Compound; Space group; System; Theory; Remark; Result
RhAl; Pm-3m; free-standing 0.63 nm thick (110) film, 3 atomic layers, with 8 F atoms/nm² adsorbed in an ordered layer on the top face, 300 K, current along [001]; RPBE on rescaled r2SCAN geometries; not checked against measurements; "ballistic conductance per unit width at E − EF = -0.2 eV 5.81 G₀/nm; ballistic conductance per unit width at E − EF = -0.1 eV 5.41 G₀/nm; ballistic conductance per unit width at E − EF = +0.1 eV 5.27 G₀/nm; ballistic conductance per unit width at E − EF = +0.2 eV 4.99 G₀/nm"
Pt (platinum); Fm3̄m, #225; free-standing 0.45 nm thick (111) film, 2 atomic layers, 300 K, current along [10-1]; PBEsol + non-self-consistent spin-orbit coupling; not checked against measurements; "ballistic conductance per unit width at E − EF = -0.2 eV 9.92 G₀/nm; ballistic conductance per unit width at E − EF = -0.1 eV 10.0 G₀/nm; ballistic conductance per unit width at E − EF = +0.1 eV 9.74 G₀/nm; ballistic conductance per unit width at E − EF = +0.2 eV 8.72 G₀/nm"
RuAl (ruthenium aluminide); Pm3̄m, #221; free-standing 2.95 nm thick (110) film, 14 atomic layers, with 7.9 H atoms/nm² adsorbed in an ordered layer on the top face, 300 K, current along [1-10]; PBEsol on rescaled r2SCAN geometries; "not checked against measurements; a slightly lower magnetic state may exist"; "ballistic conductance per unit width at E − EF = -0.2 eV 36.2 G₀/nm; ballistic conductance per unit width at E − EF = -0.1 eV 34.6 G₀/nm; ballistic conductance per unit width at E − EF = +0.1 eV 29.7 G₀/nm; ballistic conductance per unit width at E − EF = +0.2 eV 27.2 G₀/nm"
Ir (iridium); Fm3̄m, #225; free-standing 0.77 nm thick (100) film, 4 atomic layers, with 6.7 Cl atoms/nm² adsorbed in an ordered layer on the top face, 300 K, current along [011]; r²SCAN; not checked against measurements; "ballistic-limit G/W 13.7 G₀/nm; area-normalized ballistic conductance 1.38 ×10¹⁵ S/m²; specific ballistic conductance (G/A) divided by its bulk value 0.689; conductivity ratio σ/σ_bulk assuming equal, constant relaxation times 0.398; G_bal/G_bal,clean along the same crystal direction 0.622"